| crystal | system | method | remark | total magnetic moment per atom [Bohr magnetons per atom] |
|---|---|---|---|---|
| VSe2 (vanadium selenide) | freestanding sheet, εxx = +1%, other strain components zero, x ∥ shortest lattice vector | DFT (PBEsol) | not the ground state; doubtful | 0.10 |